DFT results

| Compound | Space group | Case | Method | Remark | Substitution energy [eV] |
|---|---|---|---|---|---|
| strontium tin oxide (Sr2SnO4) | No. 138 | Pb at the Sn position, 1 out of 4 | DFT-LDA | doubtful: it includes the strain energy of another functional's geometry | 3.0 |
| SnC2O4 | C2/c | Si substituting for C, 1 in 12 | HSE | doubtful: it includes the strain energy of another functional's geometry | -1.4 |